Calculated properties

Compound  Space group  Case  Theory  Remark  Result
cubic PdAlSn  F-43m  -  rev-vdW-DF2  -  bulk modulus 95 GPa
Al2NP  P3m1  +0.5% biaxial strain in the (0001) plane  r2SCANh  -  calculated energy band gap 0.80 eV
La2Cl3I3  P-6  -  RPA@r2SCAN  doubtful: it includes the strain energy of another functional's geometry  E_f -2.28 eV atom⁻¹
BaInBi  P3m1  -  AK13  doubtful  mean high-frequency relative permittivity 19.40; direction-averaged n(0) 4.405
rhombohedral InGa3P2Sb2  R3m  [11-20]–[1-100] shear strain: +1.5%  PET-OMAD-S (machine-learned potential)  -  total energy per atom referenced to zero strain 0.496 meV/atom; shear stress σ_s 0.397 GPa
tetragonal MgScRh  I4mm  -  optPBE-vdW  without LO-TO splitting  ω_max(Γ) 303 cm-1
monoclinic Au2Ge2BiSb  Pm  ε_[001] = -0.5%, uniaxial  HSE06  doubtful: it relaxed to a cell whose proportions differ from the given one's by over 8%  electronic density of states near the Fermi level (within about 0.2 eV) 0.397 states/eV per atom; total energy per atom referenced to zero strain 0.119 meV/atom; stress along the uniaxial loading direction (positive for tension) -0.272 GPa
TiMoCu  P4/nmm  -0.75% biaxial strain in the (100) plane  EAM (force field)  -  cell volume per atom 15.1 A^3/atom
tetragonal Sc5Co4Ni  P4/mmm  -  HSE06  -  cell volume per atom 16.4 A^3/atom
rhombohedral BaMgAg2  R-3m  -  PBEsol  -  c13 18.71 GPa; c33 48.71 GPa; c44 13.41 GPa; free-carrier plasma energy averaged over all directions 4.863 eV; intraband plasma energy for polarisation parallel to the basal plane 5.450 eV; Drude plasma frequency for light polarized along c 3.398 eV
monoclinic MgAg2Al2  C2/m  (001) in-plane biaxial strain of +2.4%  LDA  -  electronic density of states near the Fermi level (within about 0.2 eV) 0.239 states/eV per atom; mean in-plane stress σ_∥ (positive = tensile) 2.637 GPa
orthorhombic La2ZnCu3  Pmm2  -  PBEsol  -  bulk modulus 70 GPa
tetragonal BaRh2GeAs  I4mm  (001) in-plane biaxial strain of -1.5%  r²SCAN  -  wavenumber of the lowest-lying optical phonon at the Brillouin zone centre (negative if imaginary) 80.15 cm-1
stannite Cu2CdSnS4  -  ε_[100] = +2.4%, uniaxial  PBEsol  without LO-TO splitting  ω_max(Γ) 337 cm-1
TiNiGe  Pnma  +2% uniaxial strain along [010]  vdW-DF2  -  cell volume per atom 15.1 A^3/atom
tetragonal BaAu2GaGe  I-4m2  (110) in-plane biaxial strain of -0.75%  HSE06  -  calculated energy band gap 0.00 eV